Simulation summary

* Ca2Bi2O2Se3 (C2/m): r2SCAN shifted to the HSE06 gap calculated onset above band gap 0.40 eV, onset of direct absorption at 10 per μm 2.33 eV, direct absorption at 589 nm 3.8 per μm, efficiency of an ideal solar cell 0.5 μm thick by direct absorption 20.0 %
* FeSeS (P21/c): r2SCAN shifted to the HSE06 gap calculated onset above band gap 0.50 eV, onset of direct absorption at 10 per μm 2.50 eV, direct absorption at 589 nm 0.00 per μm, efficiency of an ideal solar cell 0.5 μm thick by direct absorption 11.1 %
* YWO4 (Cmmm): r2SCAN+U shifted to the HSE06 gap calculated onset above band gap 1.67 eV, onset of direct absorption at 10 per μm 3.88 eV, direct absorption at 589 nm 0.00 per μm, efficiency of an ideal solar cell 0.5 μm thick by direct absorption 2.8 %
* BaIrO4 (barium iridium oxide) (P-1): r2SCAN shifted to the HSE06 gap calculated onset above band gap 0.02 eV, onset of direct absorption at 10 per μm 1.91 eV, direct absorption at 589 nm 5.7 per μm, efficiency of an ideal solar cell 0.5 μm thick by direct absorption 26.1 %
* Zn2TaMoO6 (zinc tantalum molybdenum oxide) (P21/m): r2SCAN+U shifted to the HSE06 gap calculated onset above band gap 0.29 eV, onset of direct absorption at 10 per μm 3.07 eV, direct absorption at 589 nm 0.00 per μm, efficiency of an ideal solar cell 0.5 μm thick by direct absorption 6.1 %
* Rb2US4 (rubidium uranium sulfide) (I4/mmm): r2SCAN shifted to the HSE06 gap+SOC calculated onset above band gap 0.14 eV, onset of direct absorption at 10 per μm 1.40 eV, direct absorption at 589 nm 12 per μm, efficiency of an ideal solar cell 0.5 μm thick by direct absorption 28.8 %
* Sr7TiN6 (strontium titanium nitride) (Pbcn): r2SCAN shifted to the HSE06 gap calculated onset above band gap 0.33 eV, onset of direct absorption at 10 per μm 3.11 eV, direct absorption at 589 nm 0.00 per μm, efficiency of an ideal solar cell 0.5 μm thick by direct absorption 8.9 %
* Tl2TiBr5Cl (I4mm): r2SCAN+rVV10 shifted to the HSE06 gap calculated onset above band gap 0.14 eV, onset of direct absorption at 10 per μm 3.02 eV, direct absorption at 589 nm 0.00 per μm, efficiency of an ideal solar cell 0.5 μm thick by direct absorption 10.3 %
* PuVO5 (C2/c): r2SCAN shifted to the HSE06 gap calculated onset above band gap 0.18 eV, onset of direct absorption at 10 per μm 2.91 eV, direct absorption at 589 nm 0.00 per μm, efficiency of an ideal solar cell 0.5 μm thick by direct absorption 10.6 %
* Cs3K2AgBi2 intermetallic (R-3m): r2SCAN+rVV10 shifted to the HSE06 gap calculated onset above band gap 0.40 eV, onset of direct absorption at 10 per μm 2.00 eV, direct absorption at 589 nm 13 per μm, efficiency of an ideal solar cell 0.5 μm thick by direct absorption 20.9 %
* Ba2CaCuMo2F14 (C2/c): r2SCAN+U shifted to the HSE06 gap calculated onset above band gap 0.00 eV, onset of direct absorption at 10 per μm 2.63 eV, direct absorption at 589 nm 0.00 per μm, efficiency of an ideal solar cell 0.5 μm thick by direct absorption 7.8 %
* TlMgMnCl6 (P-3): r2SCAN+U+rVV10 shifted to the HSE06 gap calculated onset above band gap 0.21 eV, onset of direct absorption at 10 per μm 1.85 eV, direct absorption at 589 nm 19 per μm, efficiency of an ideal solar cell 0.5 μm thick by direct absorption 21.8 %